clean Mo(110), band of the rock of CH3 bonded to N (the 3rd highest in wavenumber of 4 such; one mode per cell) at the reacting site after the step SiMe3(NMe2) → SiMe3* + NMe2*, 1.1 nm² cell by GGA-PBEsol (remark: such values missed their lab check in r2SCAN+rVV10; the product may have lower forms) -> harmonic wavenumber 1026 cm-1
reaction NH* → H* + N* on Al/Co-terminated CoAl(110) precovered with 14.3 Al per nm², 0.91 nm² cell by RPBE//rev-vdW-DF2 (remark: not checked against measurements; the surface itself rearranges) -> reaction energy (each species adsorbed separately) -0.09 eV
a-InGaO (In:Ga = 1:2), Ga atom (bonded to 5 O; 3.07 Å from the defect) at interstitial H (charge -1; as H on metal; nearest metals Ga at 1.6 Å, Ga at 2.2 Å, Ga at 2.6 Å, In at 2.8 Å and Ga at 3.1 Å) by LAK on r²SCAN geometries (remark: such values missed their lab check; a learned potential made the glass; usually not the lowest form at this charge) -> quadrupole coupling C_Q of ⁷¹Ga -15.0 MHz
α-cristobalite SiO2(101) surface with 4.9 single silanol groups per nm², band of the twist of SiH2 bonded to I and O (mixed with the rock of SiH2 bonded to I and O; one mode per cell) at the reacting site before the step O-SiH2I* + H2O → O-SiH2(OH)* + HI (earlier: SiH2I2 binds at O-H and loses I as HI), 1.6 nm² cell by rev-vdW-DF2 (remark: not checked against measurements) -> infrared intensity (per cell, field normal to the surface) 8.1 km/mol
an O vacancy holding one H in amorphous In-Hf-Zn oxide (In:Hf:Zn = 3:1:2), mean over sites by r²SCAN (remark: a learned potential made the glass; not checked against measurements) -> lowest single-hop barrier (charge +1, from H on metal to a hydroxyl) 1.33 eV, lowest single-hop barrier (charge +1, H moves among the metals) 1.17 eV
bilayer of WSSe (S-W-Se from the bottom) on WSSe (Se-W-S from the bottom) sliding from AbA BcB to AbA CaC stacking, at -2% biaxial strain, sites lettered from the bottom, anions in capitals by rev-vdW-DF2 (remark: not checked against measurements; sensitive to the choice of valence shells) -> interlayer binding energy 22.73 meV/Å², sliding barrier 15.60 meV per unit cell, sliding barrier per area 1.794 meV/Å², peak interlayer shear stress 497 MPa
zincblende SiC, Cu at the Si position, 3C polytype, charge 0, spin 3/2, about Td symmetry, nucleus: Si with 4 C at 1.88 to 1.89 Å, 5.34 Å from the atom with the most spin, mean of 12 alike by PBEsol on HSE06 geometries (remark: the isotropic part lacks core polarization) -> isotropic ²⁹Si hyperfine coupling a 0.52 MHz, axial ²⁹Si hyperfine coupling b (A∥ = a + 2b) -0.06 MHz
zircon-type HfSiO4, Sb at an interstitial site, in the lowest form on its migration path by HSE (remark: a rival form or path lies close; not checked against measurements) -> lowest principal value of the elastic dipole (positive if it expands the crystal) (charge -1, Fermi level at the valence band top) 12.4 eV, middle principal value of the elastic dipole (positive if it expands the crystal) (charge -1, Fermi level at the valence band top) 35.5 eV, highest principal value of the elastic dipole (positive if it expands the crystal) (charge -1, Fermi level at the valence band top) 56.5 eV
alpha-Al2O3 [R-3c], complex of C at the O position and Ga at the Al position, charge +1, spin 1/2, about C1 symmetry, nucleus: C with 1 O at 1.52 Å, 2 Al at 1.94 to 2.04 Å and 1 Ga at 2.01 Å, part of the defect and with the most spin by HSE (remark: this charge is never the stable one) -> isotropic ¹³C hyperfine coupling a 62.8 MHz, axial ¹³C hyperfine coupling b (A∥ = a + 2b) 68.4 MHz, net spin on the atom (in its Voronoi cell) 0.664 electrons, net s spin on the atom (in its PAW sphere) 0.022 electrons, net p spin on the atom (in its PAW sphere) 0.366 electrons
Ge, Ti at an interstitial site, at the measured lattice, charge +1, spin 3/2, about Td symmetry, nucleus: Ge with 4 Ge at 2.45 Å, 6.19 Å from the atom with the most spin, mean of 12 alike by PBEsol on HSE06 geometries -> net spin on the atom (in its Voronoi cell) 0.006 electrons
beta-Si3N4, Sc at the Si position, charge 0, spin 1/2, about Cs symmetry, nucleus: N with 2 Si at 1.74 Å and 1 Sc at 2.06 Å, with the most spin by r²SCAN on HSE06 geometries -> quadrupole coupling eQVzz/h of ¹⁴N 3.92 MHz, net spin on the atom (in its Voronoi cell) 0.601 electrons
alpha-GeSe [Pnma], interstitial Pd by DD-RSH-CAM -> distance from the Pd atom to its nearest neighbour, Ge (charge +2) 2.37 Å, distance from the Pd atom to its nearest neighbour, Ge (charge +1) 2.40 Å, distance from the Pd atom to its nearest neighbour, Ge (charge 0) 2.40 Å
gas-phase ligand exchange Ir(Me-amd)(CO)2 + SiH3N(CH3)2 → Ir(N(CH3)2)(CO)2 + SiH3N(C(CH3)(NCH3))(CH3), Me-amd: N,N'-dimethylacetamidinate by r²SCAN-D4//ωB97X-D3(BJ) (remark: not checked against measurements) -> reaction enthalpy at 298 K 91.8 kJ/mol
a-InGaZnO (In:Ga:Zn = 5:1:6), O atom (of a hydroxyl; neighbours Zn at 1.99 Å (which has 4 O), Zn at 1.99 Å (4 O), In at 2.49 Å (4 O); H at 0.971 Å; 0.97 Å from the defect) at interstitial H (charge -1; as a hydroxyl; nearest metals Zn at 2.4 Å, Zn at 2.4 Å, In at 2.6 Å, In at 2.7 Å and Ga at 3.1 Å) by r²SCAN ΔSCF (remark: a learned potential made the glass; it may ionize in a larger cell; metals trap two of the electrons, and in HSE06 such forms are almost never as stable as charge +1; without the cell's charged background, about 0.2 eV higher per unit of positive charge) -> core-level O 1s binding-energy shift (relative to its element's mean in the defect-free film) 1.54 eV
baddeleyite-type HfO2, complex of Sc at the Hf position and Si at the Hf position, charge -2, spin 1/2, about C1 symmetry, nucleus: O with 1 Si at 1.68 Å and 2 Hf at 2.11 to 2.19 Å, 1.68 Å from the atom with the most spin by HSE -> principal ¹⁷O hyperfine value (smallest in size) -56.6 MHz, principal ¹⁷O hyperfine value (middle in size) -58.0 MHz, principal ¹⁷O hyperfine value (largest in size) -82.7 MHz, core-polarization part of the isotropic ¹⁷O hyperfine coupling 5.29 MHz
C [Fd-3m], Mg on C's site next to O on C's site, in its lowest form at each charge by HSE (remark: the spin is unsure; it may have changed its form) -> change in formation energy at +2% biaxial strain in the (001) plane in the most favourable orientation (charge 0) -1515 meV, change in formation energy at +1% strain under uniaxial stress along [110] in the most favourable orientation (charge 0) -454 meV
reaction SiCl* + H* → HCl* + Si* on Co/Si-terminated CoSi2(110) by RPBE//rev-vdW-DF2 -> activation barrier from the separately adsorbed reactants 1.91 eV
polar orthorhombic (Pca21) HfO2 with Sc on 6.25% of the cation sites and compensating vacancies on 1.56% of the O sites, (111) film at +1% biaxial strain, one quasi-random Hf30Sc2O63 cell, lowest unconstrained path found for polarization reversal in 32 formula units by GGA-PBEsol (remark: not checked against measurements) -> switching barrier 33.9 meV per formula unit
P21/c-phase HfO2 with 3.12% of cation sites Al, 3.12% of cation sites Y and 1.56% of O sites vacant to compensate charge, stress-free, one quasi-random Hf30AlYO63 cell by r²SCAN (remark: not checked against measurements) -> energy relative to the polar Pca21 phase -56.5 meV per formula unit
interstitial O at the interface between SiO2 and Si0.75Ge0.25(001) strained to the Si lattice, 2.4 Å into the amorphous SiO2 from interface 1, bonded to 2 Si at charge 0, bonded to 2 Si at charge -2 by r²SCAN (remark: one site in one model; one charge is only metastable; the defect moves or rebonds away from this site; its depth differs with its charge; the same calculation in HSE06 missed its lab check) -> transition level above valence band of Si0.75Ge0.25 (0/-1) -0.27 eV
the reaction AlH(CH3)2* → AlH(CH3)* + CH3* on Al-terminated Al3Ta(110) precovered with 5.7 I per nm², 1.4 nm² cell by optB88-vdW//rev-vdW-DF2 (remark: the same calculation in rev-vdW-DF2 missed its lab check on clean surfaces' barriers; an adsorbed state may be short-lived; the layer rearranges into a higher form than its reference, and a lower one may exist; only an estimate, as no saddle converged; further bonds break past the saddle) -> activation barrier from the adsorbed reactant 0.47 eV
wurtzite AlN with In on 16.7% of the cation sites and Y on 16.7% of the cation sites, stress-free, one quasi-random Al32In8Y8N48 cell, uniform polarization reversal through the layered hexagonal structure by r²SCAN+rVV10 -> mean travel of the anions relative to the cations 1.195 Å, effective charge of an anion over its travel -2.98 e
Nb impurity at the Σ5 (210)[001] symmetric tilt grain boundary in face-centered cubic Cu, one solute atom per 0.86 nm² by RPBE (remark: the same calculation in r2SCAN missed its lab check) -> segregation energy from a substitutional site in bulk Cu (negative if bound) (most stable site) -0.46 eV
short-circuited Ru(0001)/Pca2_1-Hf0.5Zr0.5O2(111)/Ru(0001) heterostructure, 6 cation planes thick, ordered alloy, hcp Ru strained to fit the film, abrupt single-domain model, polarization counted from cubic fluorite, with In in place of all the outermost cations and 1/2 O removed for each outermost cation at its top interface, at the bottom electrode by r²SCAN+rVV10 (remark: this method missed its lab check; includes any change in the interface's bonding) -> change in the electron barrier on polarization switching (pointing away from the electrode minus toward it) -0.13 eV, effective screening length -0.016 Å
polar Pca2₁ HfO2 with cation-site fractions of 3.12% Ba and 6.25% Ta, stress-free, one quasi-random Hf29Ta2BaO64 cell by GGA-PBEsol (remark: not checked against measurements) -> mean optical permittivity 5.21
bare Co(0001), surface Co atom (bonded to H and 9 Co; level with the adsorbate-free surface's top heavy atom; one of 3 alike) beside the adsorbed product of the step SiHMe3 → SiMe3* + H*, coverage 1.19 per nm² by RPBE ΔSCF on r²SCAN+rVV10 geometries (remark: its lab check passed, but had no case like this; the product may have lower forms; about the mean of a spin-split line) -> core-level Co 2p3/2 binding-energy shift (relative to the substrate's own line) -0.11 eV
amorphous In-Ga-Zn oxide (In:Ga:Zn = 3:2:1), Zn atom (bonded to 5 O; 3.56 Å from the defect) at interstitial H (charge +1; as a hydroxyl; nearest metals Ga at 2.5 Å, In at 2.6 Å, In at 2.8 Å, In at 3.1 Å and In at 3.3 Å) by LAK on r²SCAN geometries (remark: such values missed their lab check; a learned potential made the glass) -> quadrupole coupling C_Q of ⁶⁷Zn -6.9 MHz
near-interface H interstitial in Si4O5N2/Si(001), 0.0 Å into the amorphous Si4O5N2 from interface 1, bonded to 1 Si at charge +1, bonded to 1 Si at charge -1 by HSE (remark: one site in one model; shallow levels aren't counted; includes a wider rearrangement of the stack; its rebonding leaves an atom further out short of a bond) -> stable charge with the Fermi level at the VBM of Si 1 e, stable charge with the Fermi level at the CBM of Si -1 e
Si2ON2 [Cmc2_1], Ce at the Si position by DD-RSH-CAM (remark: less sure for a partly filled d or f shell; the host's gap may be too wide; not checked against measurements) -> transition level above valence band (-1/-3) 7.18 eV, transition level below conduction band (-1/-3) 0.95 eV
lone In adatom at a step of Rh(100) whose edge runs along a close-packed row by GGA-PBEsol -> energy at the step's foot relative to the terrace -0.423 eV
CuCl (bulk) [F-43m], etch reaction CuCl(s) + DME(g) → CuCl(DME)(g) (DME = 1,2-dimethoxyethane) by RPBE//r²SCAN+rVV10 (remark: only r2SCAN+rVV10 has a lab check's verdict) -> overall reaction energy per atom removed 0.37 eV
reaction hfac* → CF3CCHC(CF3)O* + O* on Al/Cu-terminated θ-CuAl2(101), hfac: hexafluoroacetylacetonate by harmonic transition-state theory on RPBE//rev-vdW-DF2 (remark: the surface itself rearranges; further bonds break past the saddle) -> log10 of the forward rate constant in s⁻¹ (200 °C) 7.5, log10 of the forward rate constant in s⁻¹ (300 °C) 8.5, log10 of the forward rate constant in s⁻¹ (400 °C) 9.2